[r2SCAN] hexagonal Ga3Ir2La (space group P6/mmm, No. 191): theoretical band gap = 0.00 eV
[an optimally tuned hybrid with spin-orbit coupling] orthorhombic ZnYRbS3 (space group Cmcm, No. 63): theoretical band gap = 4.48 eV
[r2SCAN] orthorhombic Fe4Tc (space group Fmmm, No. 69): theoretical band gap = 0.00 eV
[r2SCAN] monoclinic Mo9O26 (space group P2/c, No. 13): theoretical band gap = 0.00 eV